Computed values

PBE+U run on V3ZnCu2O8 [#12] finished: V/N = 11.0 Å³/atom
GFN1-xTB (tight binding) run on CuPt-ordered InGaP2 [R3m], at 1.5 GPa finished: V/N = 23.6 Å³/atom
DFT (PBEsol) run on IrRu [#187] finished: V/N = 13.7 Å³/atom
DFT-LDA run on CoNiSi4 [R-3m] finished: V/N = 12.5 Å³/atom
PET-OMat-S (machine-learned potential) run on Al2Ga3InP6 [#115] finished: V/N = 21.7 Å³/atom
r2SCAN meta-GGA run on CuNiPtMo9 [#99], ε_biax = +2.4% in the (001) plane finished: V/N = 14.9 Å³/atom
SevenNet-l3i5 (machine-learned potential) run on MoKS2 [#2], under uniaxial strain of -2% in the [100] direction finished: V/N = 19.7 Å³/atom
DFT (PBEsol) run on Al5P2As3 [I-4m2], +2% uniaxial strain along [100] finished: V/N = 22.1 Å³/atom